Computed values

Task: estimate the DFT-r2SCAN result for Ge1 K1 S4 Sc4 [R-3m].
Answer: density 3.40 g/cm³, energy above competing phases 27 meV/atom, cohesive energy 5.11 eV/atom and states at Fermi level 0.31 per eV per atom